Simulation summary

Compound	Symmetry	Case	Functional	Remark	Result
interstitial O in amorphous In-Ga-Zn oxide (In:Ga:Zn = 1:1:2)	-	at a site where it rests at charge 0 as a peroxide ion, with O bonded to Ga at 1.93 Å, Zn at 2.04 Å, and O bonded to Ga at 1.89 Å, Zn at 1.97 Å	HISS	a learned potential made the glass; not checked against measurements, and a related check on crystals missed; one site in one model; includes a lasting rearrangement of the glass	transition level below conduction band (0/-2) 1.81 eV; transition level above valence band (0/-2) 1.54 eV
scission of surface-bound CH3NCH into surface-bound CH3N and CH on the Si/Ti termination of Ti5Si3(0001)	-	-	harmonic transition-state theory on rev-vdW-DF2	this method missed its lab check on barriers; the program warned about an electronic state	log10 of the forward rate constant in s⁻¹ (200 °C) 2.3; log10 of the forward rate constant in s⁻¹ (300 °C) 4.2; log10 of the forward rate constant in s⁻¹ (400 °C) 5.6; log10 of the backward rate constant in s⁻¹ (300 °C, per site at unit coverages) -6.8
ferroelectric lithium tantalate	R3c	Cd at the Li position (Cd_Li)	r2SCAN with HSE06 band edges	a further charge may be stable; this method missed its lab check	highest stable charge 1 e; lowest stable charge 0.00 e
the reaction Ir(MeCp)(chd)* → Ir(MeCp)* + chd* on Ir(211) precovered with 5.5 H per nm²	-	1.82 nm² cell, chd: 1,3-cyclohexadiene	rev-vdW-DF2	this method missed its lab check on clean surfaces' barriers; an adsorbate's ring lies on the surface, and has nearly left its metal	activation barrier from the adsorbed reactant 0.35 eV